{"formula": "hexagonal Y4InN3", "sg": "P63/mmc", "xc": "DFT (r2SCAN)", "shear modulus [GPa]": 80, "Young's modulus [GPa]": 195}
{"formula": "rhombohedral SiO2", "sg": "R32", "xc": "DFT-PBEsol", "bulk modulus [GPa]": 64, "measured": "SiO2 (amorphous, silica glass): bulk modulus = 37 GPa"}
{"formula": "AgBSe2", "sg": "Pna21", "case": "temperature: 900, bands: hse06, carriers: electrons, doping: 19", "xc": "strained cells' stresses (r2SCAN)", "longitudinal modulus, as AMSET was given it [GPa]": 112}
{"formula": "rhombohedral Sc2PtAuSiSb", "sg": "R3m", "xc": "DFT (r2SCAN)", "bulk modulus [GPa]": 118}
{"formula": "rhombohedral PbGe2Te4", "sg": "R-3m", "xc": "r2SCAN, from the Fermi surface", "mean plasma frequency in r2SCAN [eV]": 4.35}
{"formula": "monoclinic CuAlSi2As4", "sg": "Pc", "xc": "DFT (r2SCAN)", "net magnetic moment [μB per atom]": 0.00}
{"formula": "orthorhombic CoFeO3", "sg": "Pnma", "case": "(121) slab", "xc": "r2SCAN+U", "ionization potential [eV]": 6.83}
{"formula": "Y2Zr2O7", "sg": "Fd-3m", "xc": "r2SCAN, without spin-orbit coupling, averaged at 300 K, over all directions", "mean hole mass [mₑ]": 1.53}